[GGA-PBEsol] rhombohedral MgTaN₂ [R3̄m, rhombohedral]: orientationally averaged ρλ figure of merit = 11.02 10⁻¹⁶ Ω m², basal-plane ρλ = 8.148 10⁻¹⁶ Ω m², ρ × λ parallel to the c axis = 37.24 10⁻¹⁶ Ω m², νH = 0.217, longitudinal sound velocity vl (polycrystalline) = 6.883 km/s, shear sound speed (polycrystalline) = 4.136 km/s